## Cl14Li3Ti3 (P1)
r2SCAN+U results
energy of formation: -1.84 eV/atom

## AsHg6Nd (P4/nmm)
r2SCAN results
energy of formation: -0.39 eV/atom

## AgP2SbSe6 (P-31c)
r2SCAN results
energy of formation: -0.20 eV/atom

## Sr2AuP (P21/m)
r2SCAN results
energy of formation: -1.03 eV/atom

## BaHgOTe (P6_3mc)
HSEsol results
energy of formation: -1.47 eV/atom

## CeNi4Hg (F-43m)
PBE results
energy of formation: -0.34 eV/atom

## AuTe3Tl2Y (P2_1/m)
r2SCAN+rVV10 results
energy of formation: -0.75 eV/atom

## CoNb (Pm-3m)
r2SCAN results
energy of formation: -0.13 eV/atom

## NbS4 (C2/c)
HSEsol results
energy of formation: -0.78 eV/atom

## BrCl14P3 (I4/m)
r2SCAN+rVV10 results
energy of formation: -0.80 eV/atom

## eriochalcite (CuCl2·2H2O)
r2SCAN+rVV10 results
energy of formation: -0.98 eV/atom
observed: formation enthalpy = -196.3 kcal/mol for CuCl2(H2O)2, or -0.9458 eV/atom (298.15 K)

## antimony phosphate (SbPO4) (P2_1/m)
r2SCAN+D4 results
energy of formation: -2.06 eV/atom

## LiMnPO4·6H2O (R3)
r2SCAN+U+rVV10 results
energy of formation: -1.46 eV/atom

## La2NiO6V (P2_1/c)
r2SCAN+U results
energy of formation: -3.00 eV/atom

## Cl8NW2 (P-1)
r2SCAN+rVV10 results
energy of formation: -1.08 eV/atom

## Li5MnO6 (P-3)
r2SCAN+U results
energy of formation: -1.69 eV/atom

## NpSe5U (P4_2mc)
r2SCAN results
energy of formation: -1.41 eV/atom

## Lu2P2SZn (R3m)
r2SCAN+rVV10 results
energy of formation: -1.53 eV/atom

## Mo2NbRh (P4_2/mmc)
r2SCAN results
energy of formation: -0.08 eV/atom

## LuAuIn (P-62m)
r2SCAN results
energy of formation: -0.80 eV/atom

## Na2GeN2 (Pbcn), no spin
r2SCAN+rVV10 results
energy of formation: -0.31 eV/atom

## Cl4Fe2O (C2/m)
r2SCAN+U+rVV10 results
energy of formation: -1.10 eV/atom

## Pb2Bi2O4Te (C2/m)
r2SCAN+rVV10 results
energy of formation: -1.11 eV/atom

## N12Nb5Ta3 (Pm)
r2SCAN results
energy of formation: -1.18 eV/atom